DFT results

We ran an optimally tuned hybrid (PBE-based, with a spin-orbit correction) on Mg3Nb6O11 (P-3m1, trigonal) and found that its calculated difference between the minimum direct gap and the fundamental gap with the optimally tuned hybrid functional is 0.51 eV.
When Mn5SiB2 (I4/mcm, tetragonal) is calculated with PBEsol, the ρ_calc is 7.09 g/cc, the E_compound − E_competing phases is 42 meV/atom and the total DOS at the Fermi energy is 0.92 per eV per atom.
When YInTe3 (C2/m, monoclinic) is calculated with r2SCAN+rVV10, the ρ_calc is 5.41 g/cc, the E_compound − E_competing phases is 71 meV/atom and the cohesive energy per atom is 3.88 eV per atom.
When AlPO4 (P21, monoclinic) is calculated with r2SCAN, the ρ_calc is 2.20 g/cc, the E_compound − E_competing phases is 10 meV/atom and the cohesive energy per atom is 5.91 eV per atom. In experiments on AlPO4 (berlinite, P3121), the density is 2.64 g/cm³ (natural crystal).
When La3O3(PO4) (C2/m, monoclinic) is calculated with r2SCAN, the total magnetic moment per atom is 0.00 μB/atom.
When 15R-ZnS (R3m, rhombohedral) is calculated with r2SCAN+rVV10, the formation energy from the elements is -0.97 eV per atom. As measured, ZnS (zincblende, F-43m) has a formation enthalpy of -206 kJ/mol (298.15 K).
We ran r2SCAN on ScNbN2 (P63/mmc, hexagonal) and found that its ρ_calc is 6.38 g/cc, its E_compound − E_competing phases is -107 meV/atom and its cohesive energy per atom is 6.87 eV per atom.
When Ba2VS4 (Pnma, orthorhombic) is calculated with r2SCAN+rVV10, the largest atomic magnetic moment is 0.86 μB, the saturation magnetization is 0.06 T, the magnitude of the spin polarisation of the Fermi-level density of states is 100 % and the min(E_non-FM) − EFM is 8 meV per magnetic atom.